Simulation summary

1. HfO2 in Pca21, Ta on Hf's site, net spin 0 μB at charge +1 and 1 μB at charge 0: DD-r2SCAN (remark: such values missed their lab check) vertical optical emission energy, conduction band to defect, charge +1 before capture 0.90 eV, Franck-Condon photoionization energy for electron release from charge 0 2.83 eV, vertical emission energy for radiative capture of a hole by the defect in charge state 0 4.05 eV, Franck-Condon photoionization energy for hole release from charge +1 5.98 eV